Simulation summary

amorphous multicomponent oxide with In, Ga and Zn cations in a mole ratio of 1:3:2, O atom (bonded to 1 In and 2 Ga at 1.89 to 2.10 Å), non-defective cell, melt-quench realization 8
functional: r²SCAN with semicore states
remark: such values missed their lab check; a learned potential made the glass
quadrupole coupling C_Q of ¹⁷O: 2.89 MHz